Computed values

crystal  symmetry  system  method  remark  result
W (110), bare  -  reaction HfCp(NMe2)3 → C11H22HfN3* + H* (by C-H scission; HfCp(NMe2)3 = (cyclopentadienyl)tris(dimethylamido)hafnium) at a full inhibitor layer of CF3COOH (bound by CF3COOH → C2OF3* + O* + ½ H2; 3.4 per nm²), less one molecule per cell,, slab cell with a surface area of 1.48 nm²  optB88-vdW//r²SCAN+rVV10  not checked against measurements; a product has no bond to the surface, and might desorb  ΔE, separated reactants → adsorbed products -2.04 eV
alpha-quartz silica  P3$_{2}$21, #154  interstitial platinum atom, M$_{tot}$ = 1 μ_B at q = +1, M$_{tot}$ = 0 μ_B at q = 0  HISS  such values missed their lab check  emission FWHM at 0 K for electron capture in charge state +1 0.53 eV; emission FWHM at 0 K for hole capture in charge state 0 0.55 eV
CsCl-type RuAl(110) with 15.9 O atoms/nm², randomly deposited and annealed  -  average of 2 samples, 101 Å² surface supercell  PBEsol + Boltzmann transport  the same calculation in r2SCAN missed its lab check on pure metals  complement of the specularity parameter, 1 - p (0 for specular scattering) 0.674; current-direction-averaged slope of film resistivity versus inverse thickness per surface, thick-film limit 7.32 μΩ cm nm; one surface's contribution to (ρ − ρ$_{0}$)d in a thick film with current along [001] 4.06 μΩ cm nm; one surface's contribution to (ρ − ρ$_{0}$)d in a thick film with current along [1-10] 10.60 μΩ cm nm
In-Ga-Zn oxide (amorphous, 2:1:1 metal atomic ratio)  -  O atom (bonded to 1 In, 2 Ga and 1 Zn; 3.95 Å from the defect) at interstitial H (charge -1; as H on metal; nearest metals Ga at 1.6 Å, In at 2.1 Å, Ga at 2.9 Å, Ga at 3.3 Å and Ga at 3.7 Å)  LAK on r²SCAN geometries  such values missed their lab check; a learned potential made the glass; usually not the lowest form at this charge; includes a lasting rearrangement of the glass  ¹⁷O quadrupolar coupling constant C_Q 2.78 MHz
isolated Sb atom on free-standing monolayer 1H-MoS$_{2}$ with one Re-for-Mo substitution  -  saddle-point geometry for through-sheet diffusion  r²SCAN+rVV10  -  absolute out-of-plane displacement from the sheet mid-plane 0.28 angstrom; atoms-in-molecules (AIM) charge on Sb 0.79 e; Hirshfeld spin moment of Sb 0.04 μB; total spin moment of the cell 0 μB; nearest-neighbor Sb–S distance 2.36 angstrom; nearest-neighbor Sb–Re distance 2.49 angstrom
zinc-blende Si$_{0.5}$Ge$_{0.5}$  -  silicon vacancy complexed with boron at the germanium position, an ordered alloy, charge 0, spin 1/2, about Cs symmetry, nucleus: Si with 4 Ge at 2.39 to 2.43 Å, 5.95 Å from the atom with the most spin, mean of 2 alike  r²SCAN on HSE06 geometries  -  spin density integrated over the atom's Voronoi cell 0.032 electrons
Rh(111) with adsorbed cyclo-CH$_{2}$CH$_{2}$CHCHCH  -  -  rev-vdW-DF2  -  minimum adsorbate–surface C–Rh distance 2.12 angstrom; largest C-C bond length inside the adsorbate 1.55 angstrom
bare θ-TaN(0001), ending in Ta  -  surface Ta atom (bonded to 6 N; 2.9 Å below the surface's top heavy atom; one of 12 alike)  r²SCAN ΔSCF on r²SCAN+rVV10 geometries  its lab check passed, but had no case like this; its calibration, in a metal, may not carry over  Ta 4f7/2 BE (vs. E$_{F}$, one-point calibration to experiment) 23.29 eV
LaCu$_{2}$  P6/mmm, #191  -  r²SCAN+SOC  not checked against measurements  combined area of the spin-up and spin-down Fermi surfaces 26.9 Å⁻²; mean Fermi velocity v$_{F}$ 6.35 ×10⁵ m/s; electronic density of states at the Fermi energy, N(E$_{F}$) 0.570 states/(eV atom)
rhodium aluminide (RhAl)  Pm-3m, #221  interstitial fluorine atom, F at its preferred site, with 2 Al in its coordination shell  DFT-r2SCAN  -  partial charge on fluorine from Bader analysis -0.99 e; F Bader volume 8.5 Å^3
bare Cu(111)  -  ordered monolayer of the amine C4H11N (R-NH2 → RNH2*, R = butyl), 4.55 molecules per nm², 1 per cell  rev-vdW-DF2  -  N$_{gauche}$ in the tails 0 per cell; mean number of adsorbate–substrate bonds 1 per molecule; molecule–substrate bond length d(N–Cu) 2.18 angstrom
ZrOs2  P63/mmc  r2SCAN structure  DFT-r2SCAN  -  ballistic-limit conductance per cross-sectional area, current crossing the (0001) plane 0.573 ×10¹⁵ S/m²; ballistic-limit conductance per cross-sectional area, current crossing the (10-10) plane 0.395 ×10¹⁵ S/m²; ballistic-limit conductance per cross-sectional area, current crossing the (11-20) plane 0.402 ×10¹⁵ S/m²; ballistic-limit conductance per cross-sectional area, current crossing the (10-11) plane 0.454 ×10¹⁵ S/m²